| compound | symmetry | system | method | remark | p contribution to the site's PAW-sphere spin magnetisation [electrons] |
|---|---|---|---|---|---|
| monoclinic HfO<sub>2</sub> | - | defect pair of a scandium-on-hafnium substitution and a sulfur-on-oxygen substitution, charge 0, spin 1/2, on the O site with 3 Hf at a mean 2.08 Å, about C1 symmetry, nucleus: O with 3 Hf at 2.08 to 2.15 Å, 2.99 Å from the atom with the most spin | HSE06 | this charge is never the stable one | 0.020 |
| monoclinic ZrO<sub>2</sub> | P2<sub>1</sub>/c | defect pair of a tantalum-on-zirconium substitution and a carbon-on-oxygen substitution, charge 0, spin 1/2, on the O site with 4 Zr at a mean 2.21 Å, about C1 symmetry, nucleus: O with 3 Zr at 2.15 to 2.30 Å and 1 Ta at 2.28 Å, 2.63 Å from the atom with the most spin | HSE06 | this charge is never the stable one | 0.022 |